Computed values

1. O + Ge system (two neutral atoms in free space), head-on impact, CM-frame energies, lowest electronic state obtained: scalar-relativistic r²SCAN (remark: not checked against measurements) distance of closest approach r$_{0}$ at E = 1000 eV 0.3984 angstrom, distance of closest approach r$_{0}$ at E = 3000 eV 0.2548 angstrom
2. Rb + I system (two neutral atoms in free space), head-on impact, CM-frame energies, lowest electronic state obtained: scalar-relativistic Hartree-Fock (remark: not checked against measurements) distance of closest approach r$_{0}$ at E = 1000 eV 0.700 angstrom, distance of closest approach r$_{0}$ at E = 3000 eV 0.4905 angstrom
3. F + Co system (two neutral atoms in free space), head-on impact, CM-frame energies, lowest electronic state obtained: scalar-relativistic MP2 (remark: not checked against measurements) distance of closest approach r$_{0}$ at E = 1000 eV 0.3933 angstrom, distance of closest approach r$_{0}$ at E = 3000 eV 0.2486 angstrom
4. single gas-phase pair of neutral Cr atoms, head-on impact, CM-frame energies, lowest electronic state obtained: scalar-relativistic MP2 (remark: not checked against measurements) distance of closest approach r$_{0}$ at E = 100 eV 0.864 angstrom, distance of closest approach r$_{0}$ at E = 300 eV 0.685 angstrom, distance of closest approach r$_{0}$ at E = 1000 eV 0.507 angstrom, distance of closest approach r$_{0}$ at E = 3000 eV 0.3417 angstrom
5. Ge + Nb system (two neutral atoms in free space), head-on impact, CM-frame energies, lowest electronic state obtained: scalar-relativistic CCSD(T) (remark: not checked against measurements) distance of closest approach r$_{0}$ at E = 1 eV 1.835 angstrom, distance of closest approach r$_{0}$ at E = 3 eV 1.752 angstrom, distance of closest approach r$_{0}$ at E = 10 eV 1.587 angstrom, distance of closest approach r$_{0}$ at E = 30 eV 1.365 angstrom, distance of closest approach r$_{0}$ at E = 100 eV 1.094 angstrom, distance of closest approach r$_{0}$ at E = 300 eV 0.844 angstrom
6. Na + V system (two neutral atoms in free space), head-on impact, CM-frame energies, lowest electronic state obtained: scalar-relativistic CCSD(T) (remark: not checked against measurements) distance of closest approach r$_{0}$ at E = 10 eV 1.404 angstrom, distance of closest approach r$_{0}$ at E = 30 eV 1.150 angstrom, distance of closest approach r$_{0}$ at E = 100 eV 0.861 angstrom, distance of closest approach r$_{0}$ at E = 300 eV 0.606 angstrom, distance of closest approach r$_{0}$ at E = 1000 eV 0.4111 angstrom, distance of closest approach r$_{0}$ at E = 3000 eV 0.2577 angstrom
7. K + Rh system (two neutral atoms in free space), head-on impact, CM-frame energies, lowest electronic state obtained: scalar-relativistic ωB97M-V (remark: not checked against measurements) distance of closest approach r$_{0}$ at E = 1 eV 1.811 angstrom, distance of closest approach r$_{0}$ at E = 3 eV 1.685 angstrom, distance of closest approach r$_{0}$ at E = 10 eV 1.498 angstrom, distance of closest approach r$_{0}$ at E = 30 eV 1.283 angstrom, distance of closest approach r$_{0}$ at E = 100 eV 1.023 angstrom, distance of closest approach r$_{0}$ at E = 300 eV 0.803 angstrom
8. B + In system (two neutral atoms in free space), head-on impact, CM-frame energies, lowest electronic state obtained: scalar-relativistic Hartree-Fock (remark: not checked against measurements) distance of closest approach r$_{0}$ at E = 1000 eV 0.3959 angstrom, distance of closest approach r$_{0}$ at E = 3000 eV 0.2512 angstrom
9. F + Ti system (two neutral atoms in free space), head-on impact, CM-frame energies, lowest electronic state obtained: scalar-relativistic MP2 (remark: not checked against measurements) distance of closest approach r$_{0}$ at E = 1000 eV 0.3797 angstrom, distance of closest approach r$_{0}$ at E = 3000 eV 0.2338 angstrom
10. an isolated pair of neutral F and Ne atoms, lowest electronic state found, head-on collision, by centre-of-mass energy: scalar-relativistic ωB97M-V (remark: not checked against measurements) distance of closest approach r$_{0}$ at E = 1 eV 1.665 angstrom, distance of closest approach r$_{0}$ at E = 3 eV 1.440 angstrom, distance of closest approach r$_{0}$ at E = 10 eV 1.191 angstrom, distance of closest approach r$_{0}$ at E = 30 eV 0.899 angstrom, distance of closest approach r$_{0}$ at E = 100 eV 0.645 angstrom, distance of closest approach r$_{0}$ at E = 300 eV 0.4657 angstrom
11. an isolated pair of neutral Al and Ru atoms, lowest electronic state found, head-on collision, by centre-of-mass energy: scalar-relativistic LDA (remark: not checked against measurements) distance of closest approach r$_{0}$ at E = 1 eV 1.632 angstrom, distance of closest approach r$_{0}$ at E = 3 eV 1.565 angstrom, distance of closest approach r$_{0}$ at E = 10 eV 1.423 angstrom, distance of closest approach r$_{0}$ at E = 30 eV 1.227 angstrom, distance of closest approach r$_{0}$ at E = 100 eV 0.981 angstrom, distance of closest approach r$_{0}$ at E = 300 eV 0.745 angstrom
12. Cr + I system (two neutral atoms in free space), head-on impact, CM-frame energies, lowest electronic state obtained: scalar-relativistic LDA (remark: not checked against measurements) distance of closest approach r$_{0}$ at E = 1000 eV 0.615 angstrom, distance of closest approach r$_{0}$ at E = 3000 eV 0.4371 angstrom
13. P + Zn system (two neutral atoms in free space), head-on impact, CM-frame energies, lowest electronic state obtained: scalar-relativistic CCSD(T) (remark: not checked against measurements) distance of closest approach r$_{0}$ at E = 1 eV 1.878 angstrom, distance of closest approach r$_{0}$ at E = 3 eV 1.689 angstrom, distance of closest approach r$_{0}$ at E = 10 eV 1.439 angstrom, distance of closest approach r$_{0}$ at E = 30 eV 1.179 angstrom, distance of closest approach r$_{0}$ at E = 100 eV 0.899 angstrom, distance of closest approach r$_{0}$ at E = 300 eV 0.690 angstrom
14. H + Rh system (two neutral atoms in free space), head-on impact, CM-frame energies, lowest electronic state obtained: scalar-relativistic Hartree-Fock (remark: not checked against measurements) distance of closest approach r$_{0}$ at E = 1 eV 1.177 angstrom, distance of closest approach r$_{0}$ at E = 3 eV 1.076 angstrom, distance of closest approach r$_{0}$ at E = 10 eV 0.902 angstrom, distance of closest approach r$_{0}$ at E = 30 eV 0.713 angstrom, distance of closest approach r$_{0}$ at E = 100 eV 0.512 angstrom, distance of closest approach r$_{0}$ at E = 300 eV 0.3445 angstrom
15. I + Ba system (two neutral atoms in free space), head-on impact, CM-frame energies, lowest electronic state obtained: scalar-relativistic CCSD(T) (remark: not checked against measurements) distance of closest approach r$_{0}$ at E = 1 eV 2.327 angstrom, distance of closest approach r$_{0}$ at E = 3 eV 2.227 angstrom, distance of closest approach r$_{0}$ at E = 10 eV 2.013 angstrom, distance of closest approach r$_{0}$ at E = 30 eV 1.730 angstrom, distance of closest approach r$_{0}$ at E = 100 eV 1.361 angstrom, distance of closest approach r$_{0}$ at E = 300 eV 1.043 angstrom
16. Ru + Sn system (two neutral atoms in free space), head-on impact, CM-frame energies, lowest electronic state obtained: scalar-relativistic Hartree-Fock (remark: not checked against measurements) distance of closest approach r$_{0}$ at E = 3 eV 2.031 angstrom, distance of closest approach r$_{0}$ at E = 10 eV 1.781 angstrom, distance of closest approach r$_{0}$ at E = 30 eV 1.525 angstrom, distance of closest approach r$_{0}$ at E = 100 eV 1.224 angstrom, distance of closest approach r$_{0}$ at E = 300 eV 0.956 angstrom, distance of closest approach r$_{0}$ at E = 1000 eV 0.707 angstrom
17. Kr + Sr system (two neutral atoms in free space), head-on impact, CM-frame energies, lowest electronic state obtained: scalar-relativistic Hartree-Fock (remark: not checked against measurements) distance of closest approach r$_{0}$ at E = 1000 eV 0.630 angstrom, distance of closest approach r$_{0}$ at E = 3000 eV 0.4472 angstrom
18. P + Te system (two neutral atoms in free space), head-on impact, CM-frame energies, lowest electronic state obtained: scalar-relativistic MP2 (remark: not checked against measurements) distance of closest approach r$_{0}$ at E = 1 eV 1.801 angstrom, distance of closest approach r$_{0}$ at E = 3 eV 1.730 angstrom, distance of closest approach r$_{0}$ at E = 10 eV 1.584 angstrom, distance of closest approach r$_{0}$ at E = 30 eV 1.373 angstrom, distance of closest approach r$_{0}$ at E = 100 eV 1.075 angstrom, distance of closest approach r$_{0}$ at E = 300 eV 0.813 angstrom
19. single gas-phase pair of neutral Ge atoms, head-on impact, CM-frame energies, lowest electronic state obtained: scalar-relativistic r²SCAN (remark: not checked against measurements) distance of closest approach r$_{0}$ at E = 1000 eV 0.581 angstrom, distance of closest approach r$_{0}$ at E = 3000 eV 0.4047 angstrom
20. Co + Sn system (two neutral atoms in free space), head-on impact, CM-frame energies, lowest electronic state obtained: scalar-relativistic Hartree-Fock (remark: not checked against measurements) distance of closest approach r$_{0}$ at E = 1000 eV 0.617 angstrom, distance of closest approach r$_{0}$ at E = 3000 eV 0.444 angstrom
21. an isolated pair of neutral F and Rh atoms, lowest electronic state found, head-on collision, by centre-of-mass energy: scalar-relativistic LDA (remark: not checked against measurements) distance of closest approach r$_{0}$ at E = 1 eV 1.378 angstrom, distance of closest approach r$_{0}$ at E = 3 eV 1.335 angstrom, distance of closest approach r$_{0}$ at E = 10 eV 1.231 angstrom, distance of closest approach r$_{0}$ at E = 30 eV 1.077 angstrom, distance of closest approach r$_{0}$ at E = 100 eV 0.858 angstrom, distance of closest approach r$_{0}$ at E = 300 eV 0.659 angstrom
22. Cl + Os system (two neutral atoms in free space), head-on impact, CM-frame energies, lowest electronic state obtained: scalar-relativistic PBE0 (remark: not checked against measurements) distance of closest approach r$_{0}$ at E = 300 eV 0.829 angstrom, distance of closest approach r$_{0}$ at E = 1000 eV 0.595 angstrom, distance of closest approach r$_{0}$ at E = 3000 eV 0.4209 angstrom
23. K + Cu system (two neutral atoms in free space), head-on impact, CM-frame energies, lowest electronic state obtained: scalar-relativistic r²SCAN (remark: not checked against measurements) distance of closest approach r$_{0}$ at E = 1000 eV 0.507 angstrom, distance of closest approach r$_{0}$ at E = 3000 eV 0.3384 angstrom
24. Mn + Rb system (two neutral atoms in free space), head-on impact, CM-frame energies, lowest electronic state obtained: scalar-relativistic Hartree-Fock (remark: not checked against measurements) distance of closest approach r$_{0}$ at E = 1000 eV 0.576 angstrom, distance of closest approach r$_{0}$ at E = 3000 eV 0.3966 angstrom